Calculated properties

| Formula | Symmetry | Method | Remark | Near-Fermi-level density of states (DOS, window half-width ≈ 0.2 eV) [states/eV per atom] | Spin polarisation of the electronic states near the Fermi level [%] | Largest atomic spin magnetic moment [μ_B] |
|---|---|---|---|---|---|---|
| V2Pd5Pt | I4/mmm | WC | not the ground state | 1.177 | 86.29 | 1.325 |